{"formula": "Y4CuTe3", "sg": "Cmmm", "xc": "r2SCAN+rVV10", "Re(ε) at 633 nm": 1.8, "Im(ε) at 633 nm": 5.8}